First-principles data

clean anatase TiO2(101) surface, O atom (bonded to C and Al, and to Ti of the surface) of intact adsorbed AlMe2(OiPr), coverage 0.86 per nm² by r2SCAN+rVV10 => r(O-C) 1.47 angstrom, r(O-Al) 1.88 angstrom, O–Ti bond length to the surface 2.03 angstrom, vertical offset Δz from the highest non-H atom of the pre-adsorption surface 1.2 angstrom
Ru(0001)-(1×1)-H with H in all fcc hollows, O atom (in a molecule with no bond to the surface; bonded to C) of intact adsorbed benzaldehyde, coverage 0.99 per nm² by r2SCAN+rVV10 => r(O-C) 1.21 angstrom, vertical offset Δz from the highest non-H atom of the pre-adsorption surface 3.6 angstrom
bare Al(111) surface, O atom (in C5H7CuO2; bonded to C and Cu) of the adsorbed product of the step Cu(acac)2 → Cu(acac)* + acac*, coverage 0.91 per nm² by r2SCAN+rVV10 (remark: the product may have lower forms) => r(O-C) 1.26 angstrom, r(O-Cu) 1.92 angstrom, vertical offset Δz from the highest non-H atom of the pre-adsorption surface 3.5 angstrom
aminated monoclinic HfO2(001), with 3.8 bridging NH2 and 3.8 bridging OH per nm², O atom (in CO2; bonded to C, and to 2 Hf of the surface) of reacted CO2 (turned into CH2NO2 (with NH2 from the slab, on Hf)), coverage 0.95 per nm² by r2SCAN+rVV10 (remark: the surface is metastable, as it has a lower form; other products may be lower) => r(O-C) 1.30 angstrom, closest O–Hf contact distance to the surface 2.20 angstrom, maximum bond length r_max(O–Hf_surf) 2.22 angstrom, vertical offset Δz from the highest non-H atom of the pre-adsorption surface -0.1 angstrom
hydroxylated α-Al2O3(0001) slab carrying 15.3 bridging OH groups per square nanometer of surface, O atom (in a molecule with no bond to the surface; bonded to C and Si; accepting 2 H bonds from O) of intact adsorbed SiMe3(OEt), coverage 0.73 per nm² by r2SCAN+rVV10 => r(O-C) 1.43 angstrom, r(O-Si) 1.67 angstrom, shortest d(H···A) of the accepted O–H···A hydrogen bonds 1.93 angstrom, vertical offset Δz from the highest non-H atom of the pre-adsorption surface 2.6 angstrom
hydroxyl-terminated bixbyite In2O3(111) with 3.4 bridging OH groups per square nanometer, O atom (in C2H3O2; bonded to C, and to In of the surface; one of 2 alike) of the adsorbed product of the step OH* + AcOH → OAc* + H2O, coverage 0.56 per nm² by r2SCAN+rVV10 (remark: the product may have lower forms) => r(O-C) 1.25 angstrom, O–In bond length to the surface 2.20 angstrom, vertical offset Δz from the highest non-H atom of the pre-adsorption surface 0.6 angstrom